crystal	space group	case	functional	remark	surface binding energy per adsorbed F atom with respect to ½ F$_{2}$ (negative if favourable, not ZPE-corrected) [eV]
titanium disilicide	Fddd	free-standing (111) slab, 0.87 nm thick,, a the shortest and c the longest lattice parameter, 14-atomic-layer film, Si-terminated top and bottom by a cut 0.28 Å above the next Si layer, F coverage of 4.4 atoms/nm² as an ordered layer on the top face	RPBE on rescaled r²SCAN geometries	not checked against measurements; for the clean film: partly reconstructed from the ideal cut	-3.65
Ag	Fm-3m	free-standing 0.71 nm thick (111) film, 3 atomic layers, with 6.9 F atoms/nm² adsorbed in an ordered layer on the top face	r2SCAN meta-GGA	not checked against measurements	-2.68